| Compound | Space group | System | experiment | Method | Result |
|---|---|---|---|---|---|
| TiBiSc2O6 | R32 | at 2 GPa | - | AM05+U | largest spin moment on one atom 0.400 μB |
| AgI | F-43m | - | band gap 2.8 eV (zincblende) | DFT-PBE | calculated band gap 1.34 eV |